With r2SCAN+D4, we obtain for CuPS₃ (P4₂/mnm, no. 136) (at 2 GPa) (remark: without LO-TO splitting) a highest zone-center phonon frequency of 583 cm⁻¹. Calculations on SrBaFr₂F₆ (Fm3̄m, no. 225) (+2% biaxial strain in the (111) plane, other dimensions held) with HSE06 hybrid DFT yield a mean distance to the nearest neighbour of 2.664 Å, a shortest distance from Fr to its first shell of neighbours of 3.513 Å and a longest distance from Fr to its first shell of neighbours of 3.571 Å. Calculations on Al₂In₄N₅P (P3m1, no. 156) with DFT (PBEsol) yield a calculated band gap of 0.0 eV. With DFT (PBEsol), we obtain for GaRh₂B₂ (I4/mmm, no. 139) (remark: without LO-TO splitting) a highest zone-center phonon frequency of 609 cm⁻¹.